DFT results

DFT (PBEsol) gives Ba2YBiO6 (P4/mmm) (P4/mmm order with 67% unlike pairs) an energy relative to the Fm-3m order of 40.86 meV/atom.
DFT (PBE) gives TiHfSr2O6 (#123) (P4/mmm order with 67% unlike pairs) an energy relative to the Fm-3m order of 8.904 meV/atom.
rigid-ion Morse (force field) predicts that Ti2CaBaO6 (#123) (P4/mmm order with 33% unlike pairs) has an energy relative to the Fm-3m order of -19.12 meV/atom.
DFT (PBE) gives SnAuNi2 (#123) (remark: doubtful) an energy relative to the Fm-3m order of 16.06 meV/atom.
TPSS predicts that CaLi2Si (#123) (P4/mmm order with 67% unlike pairs) (remark: doubtful: it includes the strain energy of another functional's geometry) has an energy relative to the Fm-3m order of 253.7 meV/atom.
PBEsol+D3(BJ) predicts that AlAg2Li (#123) (P4/mmm order with 67% unlike pairs) (remark: doubtful: it includes the strain energy of another functional's geometry) has an energy relative to the Fm-3m order of 15.31 meV/atom.
MACE-MPA-0 (machine-learned potential) gives caesium silver bismuth bromide (#123) (P4/mmm order with 33% unlike pairs) an energy relative to the Fm-3m order of 38.06 meV/atom.
PET-MAD-S 1.6 (machine-learned potential) gives MoWO6 (#123) (P4/mmm order with 33% unlike pairs) an energy relative to the Fm-3m order of -5.338 meV/atom.
BLYP gives SnZrBa2O6 (#123) (P4/mmm order with 33% unlike pairs) an energy relative to the Fm-3m order of 16.49 meV/atom.
LDA (VWN) gives cesium lithium lanthanum chloride (#123) (P4/mmm order with 33% unlike pairs) (remark: doubtful: it includes the strain energy of another functional's geometry) an energy relative to the Fm-3m order of 85.43 meV/atom.
PET-OMat-S+D3(BJ) (machine-learned potential) predicts that Rb2ScAgBr6 (P4/mmm) (P4/mmm order with 67% unlike pairs) has an energy relative to the Fm-3m order of 18.92 meV/atom.
PBE0 predicts that BaSrTi2O6 (P4/mmm) (P4/mmm order with 33% unlike pairs) (remark: doubtful: it includes the strain energy of another functional's geometry) has an energy relative to the Fm-3m order of -7.235 meV/atom.